{"formula": "lone cadmium atom on a free-standing one-layer 1H-WSe2 membrane with a top-side Se vacancy dimer", "case": "adsorbed from above", "xc": "r2SCAN+rVV10", "Bader partial charge of cadmium [e]": 0.35, "Cd magnetic moment (Hirshfeld) [μB]": 0.18, "total magnetic moment [μB]": 2, "nearest-neighbour Cd–W distance [Å]": 2.82}
{"formula": "indium zinc oxide (amorphous, 2 In per 1 Zn)", "case": "O atom (of a hydroxyl; neighbours In at 2.19 Å (which has 6 O), In at 2.22 Å (6 O), In at 2.25 Å (6 O); H at 1.012 Å; 1.01 Å from the defect) at interstitial H (charge +1; as a hydroxyl; nearest metals In at 2.6 Å, In at 2.7 Å, In at 2.8 Å, In at 2.9 Å and In at 3.0 Å), broadening = 1 eV, energy calibrated to expt. ZnO peak", "xc": "LAK with a full core hole on r2SCAN geometries", "remark": "not checked against measurements; a learned potential made the glass", "O K-edge XANES peak height (absolute cross section, peak 1 of 2) [Mb]": 0.75, "cross section at the 2nd of 2 maxima in the O K-edge NEXAFS [Mb]": 1.24}
{"formula": "the reaction CH3CH(CH2)NCHCH* → CH3CH(CH)NCHCH* + H* on Ni/Si-terminated NiSi(010) (axes b < a < c)", "xc": "RPBE//rev-vdW-DF2", "transition-state energy relative to the adsorbed reactant [eV]": 1.37}
{"formula": "PtCl2(CO)2 adsorbed on Si-terminated PtSi(011) (axes b < a < c) precovered with 5.7 Cl per nm²", "case": "1.58 nm² cell", "xc": "rev-vdW-DF2", "length of the Pt–C bond in the adsorbed state [Å]": 1.89, "length of the C–O bond in the adsorbed state [Å]": 1.14, "length of the Pt–Cl bond in the adsorbed state [Å]": 2.30}